formula, symmetry, theory, result
Cr2B, I4/mcm, r2SCAN, enthalpy of formation -0.22 eV/atom
RbLi(NH2)2, Pnma, r2SCAN+rVV10, "m*h,b 1.2 mₑ; mh* along c 12 mₑ; hole effective mass along a 24 mₑ"
Cu2CdGeSeS3, Cm, HSE06, theoretical minimum direct energy gap 1.41 eV; theoretical band gap with SOC 1.41 eV
LaIrPdSn2, P2_1/m, r2SCAN, ⟨q_Bader⟩(La) 1.63 e; ⟨q_Bader⟩(Ir) -1.54 e; ⟨q_Bader⟩(Pd) -0.79 e; ⟨q_Bader⟩(Sn) 0.35 e
C7H10O5, P1, r2SCAN+rVV10, nearest-neighbour H–O distance 0.99 Å; nearest-neighbour C–H distance 1.09 Å; nearest-neighbour C–O distance 1.22 Å
YBi2O4F, P4/mmm, r2SCAN, yttrium 4d occupation number per atom 1.1; occupied Y 4d band center relative to the valence band maximum -2.87 eV; bismuth 6s occupation number per atom 1.7; occupied Bi 6s band center relative to the valence band maximum -8.09 eV; bismuth 6p occupation number per atom 1.4; occupied Bi 6p band center relative to the valence band maximum -3.31 eV
Ce3Au3Sb4, I-43d, r2SCAN+rVV10, electron DOS mass mde 0.35 mₑ; effective DOS Nc (T = 300 K) 5.1e+18 cm⁻³; separation between the lowest conduction band and the next one of the same spin 0.00 eV; spin splitting between the conduction band edges 0.06 eV; effective mass of a hole (m*h) 9.7 mₑ; density of states effective mass of holes 7.3 mₑ
FePaAsO5, C2/c, r2SCAN+U, net spin moment 0.00 μB/atom